r²SCAN+D3(BJ)+SOC run on LiNaRaSe4Sn (I-4), +1.2% uniaxial strain along [001] finished: calculated band gap = 2.38 eV
HSE06 run on zinc tungsten oxide (I4_1/a) finished: calculated band gap = 3.78 eV
B3LYP run on Ca3SeC3 (P-6m2), -1.5% uniaxial strain along [0001] finished: calculated band gap = 2.46 eV
PBE0 run on CdS7Zn6 (R3m) finished: calculated band gap = 3.42 eV